crystal; space group; case; experiment; functional; remark; calculated energy gap [eV]
RhLi7; Fm-3m; -; -; SCAN+rVV10; -; 0.00
WTa5Ag2; P-4m2, tetragonal; -; -; MS2; -; 0.00
Tl4AsP3S8Se8; C2; on the lattice of In4AsP3S8Se8; -; r²SCAN; -; 1.17
Ag2SnSe2Te; Cmc21, orthorhombic; P = 1.5 GPa; -; GAM; -; 0.21
AgAuS2; C2/m, monoclinic; +2.25% (010) biaxial strain; -; HSE06+D3(BJ); doubtful; 0.52
C9H5N; P-1; -; -; HLE16; -; 3.11
CsCdIrCl6; P312, trigonal; -; -; HLE17; -; 2.64
La2YMn4Sn4; Immm; -; -; HISS; not the ground state; 0.00
PtZrSnSe6; P-31c, trigonal; -; -; B3PW91; -; 1.55
PbGeIn2F10; C2, monoclinic; -; -; HSE06; -; 4.56
ZnS; Cmcm; -; ZnS (sphalerite, F-43m): band gap = 3.7 eV (0 K); r2SCAN+rVV10; -; 0.62
Pd2Zn3; P-3m1; +3% biaxial strain in the (0001) plane; -; SCAN; -; 0.00